Calculated properties

formula; space group; case; theory; remark; result
polar orthorhombic (Pca21) Hf0.5Zr0.5O2 with Al on 3.12% of the cation sites, Gd on 3.12% of the cation sites and compensating vacancies on 1.56% of the O sites; -; stress-free, one quasi-random Hf15Zr15AlGdO63 cell, lowest unconstrained path found for polarization reversal in 32 formula units; PBEsol; not checked against measurements; polarization switching barrier 23.6 meV per formula unit
adsorbate-free Ta(110) surface; -; ordered monolayer of the phosphonic acid C10H6F17O3P (R-PO(OH)2 → RPO3* + H2, R = 1H,1H,2H,2H-perfluorodecyl); optB88-vdW on rev-vdW-DF2 geometries; "not checked against measurements; a small difference, which magnifies errors"; "grafting energy per additional molecule between grafting densities of 2.61 and 3.26 nm⁻² (negative = favourable) -6.7 eV; grafting energy per additional molecule between grafting densities of 3.26 and 3.72 nm⁻² (negative = favourable) -4.1 eV"
acid ionization [WO2(C3H3O4)2(H2O)](aq) ⇌ H⁺(aq) + [WO2(C3H3O4)2(OH)]⁻(aq); -; ligand, in any protonation state: malonate; r2SCAN-D4/SMD//B3LYP-D4 with no outer waters and a literature proton hydration energy; "the same calculation in ωB97M-V/SMD missed its lab check; the method's mean absolute error on like measurements is 4.0 log units"; pKa value at 25 °C -6.5
the aqueous cleavage of the Si-C bond of Si(OSiH3)(OH)2-CH3 (a cluster model of a low-k organosilicate) by HF with H3O⁺; -; 3 further explicit waters, etchant at 1 mol/L, its parts already together, associative path; LC-ωPBE-D3(BJ)/SMD//B3LYP-D4; "this method missed its lab check; the change with temperature is unreliable"; common logarithm of the transition-state theory (TST) rate per bond per second with 1 molar pre-associated etchant at 80 °C -12.6
amorphous In-Ga-Zn-O (In:Ga:Zn = 1:3:2); -; "In atom (with a share of the trapped electrons; neighbours O at 2.09, 2.13 and 2.19 Å; nearest metal Zn at 2.59 Å; 1.83 Å from the defect) at an O vacancy (charge 0; the missing O was bonded to 2 In, 1 Ga and 1 Zn; nearest metals In at 1.8 Å, Zn at 1.9 Å, In at 2.3 Å, Zn at 3.2 Å and Ga at 3.2 Å)"; LAK on r2SCAN geometries; "such values missed their lab check, which had only other elements; a learned potential made the glass; includes a lasting rearrangement of the glass; the sign means little, as η is near 1"; "C_Q (e²qQ/h) of ¹¹⁵In 326 MHz; quadrupolar asymmetry parameter ηQ 0.96"
2H-molybdenum(IV) sulfide; P63/mmc, hexagonal; pair made of Cl incorporated on the S sublattice and P incorporated on the S sublattice (Cl_S–P_S), 2H polytype, at the measured lattice, charge 0, atom: P with 3 Mo at 2.43 Å, part of the defect; HSE06 ΔSCF on r2SCAN geometries; such values missed their lab check, which had only other elements; P 2p BE shift referenced to the phosphorus-on-sulfur defect with charge -1 0.49 eV
β-gallia; -; pair made of Li incorporated on the Ga sublattice and Ti incorporated on the Ga sublattice (Li_Ga–Ti_Ga), charge +1, spin 1, on the Ga site with 4 O at a mean 1.84 Å and the Ga site with 6 O at a mean 2.00 Å, about C1 symmetry, nucleus: Ga with 4 O at 1.82 to 1.89 Å, 1.89 Å from the atom with the most spin; DD-PBE0 on HSE06 geometries; -; Voronoi atomic spin population ρ -0.006 electrons
the reaction Cu(acac)* → Cu(CH3C(O)CHC(CH2)O)* + H* on Al/Cu-terminated θ-CuAl2(101); -; acac: acetylacetonate; harmonic transition-state theory on rev-vdW-DF2; "this method missed its lab check on barriers; a lower minimum than the products' lies just after the saddle"; log10 of the backward rate constant in site⁻¹ s⁻¹ at 300 °C and unit coverages 6.0